Calculated properties

Crystal & Space group & Method & Volume [Å³/atom] \\
\hline
Ag$_4$MgSnTe$_4$ & R-3m, no. 166 & HSEsol & 26.0 \\